Computed values

At the r²SCAN+SOC level, neutral antisite arsenic on the palladium sublattice (As_Pd) (10-fold site) in Ca₂Pd₆As₃ in P31m (33-atom cell) shows a mean density of states in a window of roughly ±0.4 eV centred on EF of 0.343 states/eV per atom.
At the r²SCAN level, the TiNi₃ (1 0 0) surface in I4/mmm (7.1 Å film) shows an E_surf of 2.68 J m⁻².
According to GGA-PBEsol, the (101) surface of Ba3Sr4 in I4/mmm (14.2 Å film) has a workfunction of 2.48 eV.
According to r²SCAN, Hf2SSe3 in P2/m has an electron band mass of 0.48 m_e.
According to HSE, AgBi₂F₈ in C2/m (remark: doubtful: the average over energy may be far from the value at the Fermi level itself, and can even change the other way) has a mean density of states in a window of roughly ±0.4 eV centred on EF of 0.102 states/eV per atom.
According to GGA-PBEsol, neutral antisite aluminum on the silver sublattice (Al_Ag) in LaAg₂Al₃ in P6/mmm (36-atom cell, from the pure elements) has a defect formation enthalpy ΔHf of 0.58 eV.
At the HSEsol level, the Zn₃S₂Te (1 0 0) surface in Imm2 (9.9 Å film) shows an ionisation energy of 6.34 eV.
At the PBEsol+DMFT level, MoCo₈ in I4/mmm shows a largest long-lived d-shell local moment in the paramagnetic state of 0.475 μ_B, a largest instantaneous d-shell moment m_inst of 1.763 μ_B and a quasiparticle mass renormalization of 1.808.
According to GGA-PBEsol, the Co₈Al (1 1 0) surface in I4/mmm (10.5 Å film) has a total magnetic moment per atom of 1.35 μ_B/atom.
According to HSE, the La₂AgCu (1 1 0) surface in P4/mmm (5.2 Å film) has a workfunction of 2.71 eV.
At the HSE12 level, the Ta₄Ru₅Zn (1 1 0) surface in P4/mmm (8.9 Å film) (remark: doubtful: it includes the strain energy of another functional's geometry) shows an E_surf of 2.32 J m⁻².
According to PET-MAD-S 1.6 (machine-learned potential), the Ru₄Ir (101̄1) surface in R3̄m (9.2 Å film) has an E_surf of 3.02 J m⁻².
At the SG4 level, ZrAgCu in P6̄m2 shows a mean density of states in a window of roughly ±0.4 eV centred on EF of 0.657 states/eV per atom.
According to SOGGA, Au substituting for Mg in MgAg2Zn in Fm-3m (1 in 8) has a mean density of states in a window of roughly ±0.4 eV centred on EF of 0.284 states/eV per atom.
At the HSE level, Cd₃Zn₂Se₃Te₂ in P1 shows a calculated widest DOS gap near the Fermi level EF of 1.345 eV and a calculated HOMO-LUMO energy gap ΔEHL of 1.345 eV.
At the SevenNet-l3i5 (machine-learned potential) level, BaTaNb3O6 in I4/mmm shows an E_form of -2.39 eV atom⁻¹.